According to RPBE, tungsten carbide (WC) (P-6m2, #187) (WC structure, sheared on the (10-11) plane in the [-12-10] direction, all other stresses zero) (remark: the same calculation in r2SCAN missed its lab check) has an ideal shear strength τ_max (first peak of true stress vs. strain) of 34.5 GPa.